Relaxed structures from a DFT study of the reaction AsH* → As* + H* (decomposition of an adsorbed fragment; the group's H moves to a surface Ge atom that is three or more bonds from its site) bridging neighbouring atoms of two dimers in one row (Ge and Ge) on otherwise clean Ge(001)-2×1

They can include metastable forms and reference structures, such as a clean host or a free molecule. Learned potentials proposed many of the starting structures, and made any amorphous part.

A slab (AsGe112H33), relaxed in r2SCAN+rVV10 with the first 64 atoms held:
146
Lattice="16.001 0 0 0 16.001 0 0 0 25" pbc="T T F"
H 2 0.829 6
H 6 0.829 6
H 10.001 0.829 6
H 14.001 0.829 6
H 2 3.171 6
H 6 3.171 6
H 10.001 3.171 6
H 14.001 3.171 6
H 2 4.829 6
H 6 4.829 6
H 10.001 4.829 6
H 14.001 4.829 6
H 2 7.171 6
H 6 7.171 6
H 10.001 7.171 6
H 14.001 7.171 6
H 2 8.83 6
H 6 8.83 6
H 10.001 8.83 6
H 14.001 8.83 6
H 2 11.172 6
H 6 11.172 6
H 10.001 11.172 6
H 14.001 11.172 6
H 2 12.83 6
H 6 12.83 6
H 10.001 12.83 6
H 14.001 12.83 6
H 2 15.172 6
H 6 15.172 6
H 10.001 15.172 6
H 14.001 15.172 6
Ge 2 2 7
Ge 6 2 7
Ge 10.001 2 7
Ge 14.001 2 7
Ge 2 6 7
Ge 6 6 7
Ge 10.001 6 7
Ge 14.001 6 7
Ge 2 10.001 7
Ge 6 10.001 7
Ge 10.001 10.001 7
Ge 14.001 10.001 7
Ge 2 14.001 7
Ge 6 14.001 7
Ge 10.001 14.001 7
Ge 14.001 14.001 7
Ge 0 2 8.414
Ge 4 2 8.414
Ge 8.001 2 8.414
Ge 12.001 2 8.414
Ge 0 6 8.414
Ge 4 6 8.414
Ge 8.001 6 8.414
Ge 12.001 6 8.414
Ge 0 10.001 8.414
Ge 4 10.001 8.414
Ge 8.001 10.001 8.414
Ge 12.001 10.001 8.414
Ge 0 14.001 8.414
Ge 4 14.001 8.414
Ge 8.001 14.001 8.414
Ge 12.001 14.001 8.414
Ge 4.06 4.001 9.828
Ge 7.982 4.009 9.835
Ge 12.04 4.01 9.843
Ge 15.978 4 9.825
Ge 4.008 7.993 9.815
Ge 7.945 7.997 9.814
Ge 12.05 7.981 9.799
Ge 15.948 7.997 9.821
Ge 4.056 12.011 9.81
Ge 7.992 12.007 9.821
Ge 12.088 12.017 9.802
Ge 15.996 12.004 9.822
Ge 4.019 15.995 9.838
Ge 7.94 15.997 9.839
Ge 11.984 15.994 9.848
Ge 15.926 15.999 9.827
Ge 1.96 -0.001 11.144
Ge 2.023 3.998 11.144
Ge 1.973 8.002 11.148
Ge 10.008 7.973 11.084
Ge 2.037 12.004 11.145
Ge 10.064 12.078 11.101
Ge 10.008 4.025 11.197
Ge 9.942 15.968 11.212
Ge 6.028 3.992 11.345
Ge 14.018 3.99 11.336
Ge 5.967 7.986 11.303
Ge 13.985 7.994 11.325
Ge 6.013 12.037 11.302
Ge 14.043 12.01 11.319
Ge 13.954 15.989 11.337
Ge 5.98 15.976 11.359
Ge 10.108 10.014 12.325
Ge 1.988 2 12.534
Ge 1.983 5.998 12.531
Ge 2.018 10.004 12.536
Ge 1.987 14.002 12.539
Ge 9.986 2.009 12.558
Ge 9.941 6.068 12.605
Ge 9.93 13.966 12.647
Ge 5.954 10.012 12.692
Ge 5.988 1.987 12.806
Ge 13.983 1.989 12.8
Ge 5.968 6.006 12.8
Ge 13.997 5.994 12.794
Ge 14.022 10.003 12.761
Ge 13.967 13.991 12.806
Ge 6.03 13.978 12.856
Ge 8.162 10.054 13.705
Ge 11.915 10.167 14.037
Ge 0.074 1.863 14.131
Ge 3.895 2.119 14.133
Ge 11.893 2.079 14.143
Ge 3.886 5.865 14.131
Ge 0.08 6.126 14.135
Ge 0.095 9.877 14.114
Ge 3.934 10.134 14.137
Ge 3.905 13.861 14.129
Ge 0.066 14.126 14.128
Ge 8.068 1.815 14.153
Ge 11.908 5.837 14.152
Ge 8.008 6.084 14.233
Ge 11.896 13.802 14.178
Ge 8.079 13.945 14.306
Ge 0.973 3.991 14.921
Ge 3.014 8.006 14.91
Ge 11.152 8.028 14.886
Ge 0.982 12.004 14.919
Ge 10.992 15.934 14.923
Ge 2.999 15.986 14.918
Ge 8.985 3.936 14.97
Ge 8.697 8.28 15.286
Ge 8.853 11.724 15.338
Ge 3.365 3.992 15.747
Ge 0.621 8.01 15.734
Ge 0.609 15.993 15.743
Ge 11.379 3.96 15.754
Ge 11.384 11.905 15.778
Ge 3.376 12.001 15.751
Ge 8.63 15.948 15.768
H 6.699 9.967 16.613
As 8.141 9.974 17.123

A slab (AsGe112H33), relaxed in r2SCAN+rVV10 with the first 64 atoms held:
146
Lattice="16.001 0 0 0 16.001 0 0 0 25" pbc="T T F"
H 2 0.829 6
H 6 0.829 6
H 10.001 0.829 6
H 14.001 0.829 6
H 2 3.171 6
H 6 3.171 6
H 10.001 3.171 6
H 14.001 3.171 6
H 2 4.829 6
H 6 4.829 6
H 10.001 4.829 6
H 14.001 4.829 6
H 2 7.171 6
H 6 7.171 6
H 10.001 7.171 6
H 14.001 7.171 6
H 2 8.83 6
H 6 8.83 6
H 10.001 8.83 6
H 14.001 8.83 6
H 2 11.172 6
H 6 11.172 6
H 10.001 11.172 6
H 14.001 11.172 6
H 2 12.83 6
H 6 12.83 6
H 10.001 12.83 6
H 14.001 12.83 6
H 2 15.172 6
H 6 15.172 6
H 10.001 15.172 6
H 14.001 15.172 6
Ge 2 2 7
Ge 6 2 7
Ge 10.001 2 7
Ge 14.001 2 7
Ge 2 6 7
Ge 6 6 7
Ge 10.001 6 7
Ge 14.001 6 7
Ge 2 10.001 7
Ge 6 10.001 7
Ge 10.001 10.001 7
Ge 14.001 10.001 7
Ge 2 14.001 7
Ge 6 14.001 7
Ge 10.001 14.001 7
Ge 14.001 14.001 7
Ge 0 2 8.414
Ge 4 2 8.414
Ge 8.001 2 8.414
Ge 12.001 2 8.414
Ge 0 6 8.414
Ge 4 6 8.414
Ge 8.001 6 8.414
Ge 12.001 6 8.414
Ge 0 10.001 8.414
Ge 4 10.001 8.414
Ge 8.001 10.001 8.414
Ge 12.001 10.001 8.414
Ge 0 14.001 8.414
Ge 4 14.001 8.414
Ge 8.001 14.001 8.414
Ge 12.001 14.001 8.414
Ge 7.94 -0.001 9.834
Ge 12.012 -0.001 9.84
Ge 15.946 0.001 9.819
Ge 4.051 4 9.829
Ge 7.974 4.008 9.836
Ge 12.062 4.007 9.838
Ge 15.996 3.996 9.819
Ge 3.978 7.989 9.806
Ge 7.936 8.003 9.824
Ge 12.034 7.997 9.825
Ge 15.955 7.998 9.818
Ge 0 12.006 9.814
Ge 4.029 12.011 9.804
Ge 7.979 11.998 9.826
Ge 12.08 12.001 9.823
Ge 4.02 15.996 9.83
Ge 9.981 8.012 11.139
Ge 10.039 12.052 11.133
Ge 1.974 15.998 11.144
Ge 2.023 4.009 11.159
Ge 10.021 4.015 11.168
Ge 1.964 7.997 11.167
Ge 2.022 11.989 11.159
Ge 9.962 15.997 11.176
Ge 13.984 0.001 11.327
Ge 6.02 3.995 11.347
Ge 14.044 3.993 11.326
Ge 5.938 7.967 11.28
Ge 13.996 7.993 11.322
Ge 5.988 12.026 11.284
Ge 14.056 12.012 11.316
Ge 5.982 15.978 11.349
Ge 1.999 1.994 12.527
Ge 2.022 5.994 12.548
Ge 2.045 10.001 12.544
Ge 10.156 10.033 12.494
Ge 2 14.002 12.531
Ge 10.004 2.016 12.56
Ge 9.971 6.047 12.573
Ge 9.976 13.999 12.586
Ge 5.82 9.995 12.652
Ge 5.979 1.984 12.802
Ge 14.028 1.996 12.795
Ge 5.905 6.006 12.804
Ge 14.071 5.989 12.783
Ge 14.117 10.004 12.756
Ge 6.005 13.969 12.825
Ge 14.029 14.007 12.784
Ge 7.995 9.945 13.745
Ge 8.067 1.796 14.143
Ge 0.109 1.875 14.14
Ge 3.896 2.128 14.137
Ge 11.933 2.108 14.131
Ge 11.961 5.829 14.092
Ge 8.007 6.01 14.145
Ge 0.155 9.841 14.147
Ge 12.053 10.196 14.096
Ge 3.905 13.852 14.135
Ge 11.944 13.871 14.112
Ge 0.106 14.124 14.139
Ge 3.845 5.946 14.166
Ge 0.129 6.164 14.16
Ge 3.87 10.043 14.168
Ge 8.099 13.982 14.199
Ge 1.013 4.015 14.902
Ge 11.317 8.023 14.893
Ge 1.025 11.989 14.9
Ge 3.014 15.988 14.916
Ge 11.022 15.979 14.914
Ge 9.003 3.903 14.967
Ge 8.863 8.094 15.233
Ge 9.038 11.846 15.195
Ge 3.209 7.996 15.365
Ge 3.387 4.016 15.726
Ge 11.411 3.987 15.737
Ge 3.405 11.973 15.728
Ge 0.625 15.998 15.748
Ge 0.655 8.007 15.814
Ge 11.514 11.996 15.754
Ge 8.645 15.926 15.754
As 7.709 10.035 16.225
H 3.918 8.001 16.738

A slab (AsGe112H33), relaxed in r2SCAN+rVV10 with the first 64 atoms held:
146
Lattice="16.001 0 0 0 16.001 0 0 0 25" pbc="T T F"
H 2 0.829 6
H 6 0.829 6
H 10.001 0.829 6
H 14.001 0.829 6
H 2 3.171 6
H 6 3.171 6
H 10.001 3.171 6
H 14.001 3.171 6
H 2 4.829 6
H 6 4.829 6
H 10.001 4.829 6
H 14.001 4.829 6
H 2 7.171 6
H 6 7.171 6
H 10.001 7.171 6
H 14.001 7.171 6
H 2 8.83 6
H 6 8.83 6
H 10.001 8.83 6
H 14.001 8.83 6
H 2 11.172 6
H 6 11.172 6
H 10.001 11.172 6
H 14.001 11.172 6
H 2 12.83 6
H 6 12.83 6
H 10.001 12.83 6
H 14.001 12.83 6
H 2 15.172 6
H 6 15.172 6
H 10.001 15.172 6
H 14.001 15.172 6
Ge 2 2 7
Ge 6 2 7
Ge 10.001 2 7
Ge 14.001 2 7
Ge 2 6 7
Ge 6 6 7
Ge 10.001 6 7
Ge 14.001 6 7
Ge 2 10.001 7
Ge 6 10.001 7
Ge 10.001 10.001 7
Ge 14.001 10.001 7
Ge 2 14.001 7
Ge 6 14.001 7
Ge 10.001 14.001 7
Ge 14.001 14.001 7
Ge 0 2 8.414
Ge 4 2 8.414
Ge 8.001 2 8.414
Ge 12.001 2 8.414
Ge 0 6 8.414
Ge 4 6 8.414
Ge 8.001 6 8.414
Ge 12.001 6 8.414
Ge 0 10.001 8.414
Ge 4 10.001 8.414
Ge 8.001 10.001 8.414
Ge 12.001 10.001 8.414
Ge 0 14.001 8.414
Ge 4 14.001 8.414
Ge 8.001 14.001 8.414
Ge 12.001 14.001 8.414
Ge 7.962 -0.001 9.828
Ge 15.935 0.001 9.822
Ge 4.076 4.004 9.834
Ge 8 4.002 9.829
Ge 12.042 4.006 9.839
Ge 15.978 4.001 9.833
Ge 4 7.992 9.811
Ge 7.971 8 9.815
Ge 12.016 7.993 9.82
Ge 15.927 8 9.822
Ge 4.04 12.013 9.799
Ge 8.006 12.001 9.82
Ge 12.047 12.003 9.826
Ge 15.962 12.001 9.82
Ge 4.037 15.996 9.839
Ge 11.998 15.996 9.83
Ge 1.971 0.009 11.137
Ge 2.036 3.997 11.144
Ge 1.959 7.988 11.142
Ge 2.014 12 11.12
Ge 10.015 4.016 11.193
Ge 9.988 7.967 11.165
Ge 10.028 11.992 11.18
Ge 9.971 15.967 11.188
Ge 6.008 0.005 11.347
Ge 13.966 0.009 11.318
Ge 6.052 4.007 11.344
Ge 14.018 4.011 11.338
Ge 5.976 7.962 11.264
Ge 13.971 7.988 11.331
Ge 6.007 12.05 11.262
Ge 14.015 11.995 11.333
Ge 1.999 1.996 12.544
Ge 10.007 1.988 12.537
Ge 1.995 5.997 12.545
Ge 2.02 10.01 12.514
Ge 10.21 9.965 12.518
Ge 2.002 13.992 12.508
Ge 10.029 6.008 12.61
Ge 5.961 10.007 12.603
Ge 9.968 13.971 12.599
Ge 6.043 2.008 12.813
Ge 13.975 2.003 12.787
Ge 6.037 6.024 12.809
Ge 13.946 5.998 12.812
Ge 13.962 9.991 12.786
Ge 6.092 13.993 12.807
Ge 13.958 14.013 12.769
Ge 8.086 10.076 13.774
Ge 3.956 14.013 14.047
Ge 0.067 1.887 14.119
Ge 11.902 2.123 14.143
Ge 3.938 2.161 14.127
Ge 3.935 5.858 14.119
Ge 0.059 6.121 14.115
Ge 0.071 9.831 14.072
Ge 3.978 10.008 14.066
Ge 0.059 14.167 14.077
Ge 8.131 1.883 14.155
Ge 11.889 6.04 14.197
Ge 8.091 6.149 14.24
Ge 11.954 9.979 14.221
Ge 11.912 13.837 14.151
Ge 8.131 14.039 14.257
Ge 2.988 0.073 14.937
Ge 0.974 4.008 14.92
Ge 2.998 7.947 14.935
Ge 0.77 11.998 14.909
Ge 11.021 15.977 14.921
Ge 9.075 4.016 14.964
Ge 9.036 11.894 15.247
Ge 9.121 8.205 15.292
Ge 3.246 12.015 15.269
Ge 0.591 0.007 15.728
Ge 3.372 4.01 15.744
Ge 11.451 4.046 15.704
Ge 0.599 7.998 15.728
Ge 11.603 8.008 15.731
Ge 8.65 0.004 15.773
Ge 11.526 11.935 15.757
As 7.73 9.993 16.225
H 3.62 12.001 16.758
